{"compound": "monoclinic hafnia", "space_group": "P21/c", "system": "complex formed by a sulfur-on-oxygen substitution and a scandium-on-hafnium substitution (S_O–Sc_Hf), charge -1, on the O site with 3 Hf at 2.04 to 2.14 Å, atom: Hf with 6 O at 2.10 to 2.20 Å and 1 S at 2.37 Å, 2.4 Å from the defect", "method": "r2SCAN meta-GGA", "Bader charge of Hf (ground state) [e]": 2.54, "change in the Bader charge of Hf (from the perfect crystal) [e]": -0.11}
{"compound": "monoclinic zirconium dioxide", "system": "complex formed by a gallium-on-zirconium substitution and a hafnium-on-zirconium substitution (Ga_Zr–Hf_Zr), charge -1, atom: Hf with 7 O at 2.04 to 2.25 Å, part of the defect", "method": "r2SCAN meta-GGA", "Bader charge of Hf (ground state) [e]": 2.65}
{"compound": "siloxane-bridged α-quartz SiO2(0001), bare", "system": "Hf atom (in Cl3Hf; bonded to 3 Cl, and to 3 O of the surface) of the adsorbed product of the step HfCl4 → HfCl3* + Cl*, areal coverage of 0.70 per square nanometer", "method": "r2SCAN on r2SCAN+rVV10 geometries", "remark": "the product may have lower forms", "Bader charge of Hf (ground state) [e]": 2.45, "Bader charge of Hf (with the core hole, counting its charge) [e]": 2.50, "adsorbate's gain of Bader electrons with the core hole (which overstates the charge transfer)": 0.27}
{"compound": "amorphous InGaZnO4 with 6.9 OH groups/nm²", "system": "Hf atom (bonded to 4 N, and to O of the surface) of intact adsorbed Hf(NEtMe)4, areal coverage of 0.43 per square nanometer", "method": "r2SCAN on r2SCAN+rVV10 geometries", "remark": "one small patch, and a learned potential made the glass; the surface is metastable, as it has a lower form; at best metastable, as a reacted form is lower", "Bader charge of Hf (ground state) [e]": 2.40, "Bader charge of Hf (with the core hole, counting its charge) [e]": 2.39, "adsorbate's gain of Bader electrons with the core hole (which overstates the charge transfer)": 0.18}
{"compound": "beta-silicon nitride", "space_group": "P63/m", "system": "complex formed by a hafnium-on-silicon substitution and a nitrogen vacancy (Hf_Si–V_N), charge -1, on the N site with 3 Si at 1.73 Å, atom: Hf with 4 N at 2.05 to 2.79 Å and 2 Si at 2.55 to 2.63 Å, part of the defect", "method": "r2SCAN meta-GGA", "remark": "the vacancy's electrons may be shared out unevenly", "Bader charge of Hf (ground state) [e]": 2.00}
{"compound": "Hf_Ta in a-Cu50Ta50", "system": "arithmetic mean over sites", "method": "r2SCAN meta-GGA", "remark": "a learned potential made the glass", "Bader charge of Hf [e]": 1.24, "Bader volume of Hf [Å³]": 14.5, "magnetic moment of Hf [μB]": 0, "distance from Hf to its nearest atom [Å]": 2.58}
{"compound": "RuTi", "space_group": "Pm-3m", "system": "vacancy-mediated hafnium diffusion, from substitutional Hf on the Ru sublattice plus an Ru vacancy, the most stable pair having Hf on an Ti site", "method": "r2SCAN meta-GGA", "remark": "a structure wasn't relaxed in its final electronic state", "Bader charge of Hf (in the lowest state) [e]": 1.38, "magnetic moment of Hf (in the lowest state) [μB]": 0.09, "relaxation volume (in the lowest state) [Å³]": 5.3, "shortest Hf-Ru distance (in the lowest state) [Å]": 2.67, "shortest Hf-Ti distance (in the lowest state) [Å]": 2.85}
{"compound": "bare InP(110)", "system": "Hf atom (bonded to 4 N, and to P of the surface) of intact adsorbed Hf(NMe2)4, coverage 0.68 per nm²", "method": "r2SCAN on r2SCAN+rVV10 geometries", "Bader charge of Hf (ground state) [e]": 2.31, "Bader charge of Hf (with the core hole, counting its charge) [e]": 2.25, "adsorbate's gain of Bader electrons with the core hole (which overstates the charge transfer)": 0.34}
{"compound": "Re (rhenium)", "space_group": "P63/mmc", "system": "vacancy-mediated hafnium diffusion, Re-site substitutional–vacancy pair, vacancy also on the Re site", "method": "r2SCAN meta-GGA", "Bader charge of Hf (in the lowest state) [e]": 1.49, "magnetic moment of Hf (in the lowest state) [μB]": 0, "relaxation volume (in the lowest state) [Å³]": 0.7, "shortest Hf-Re distance (in the lowest state) [Å]": 2.68}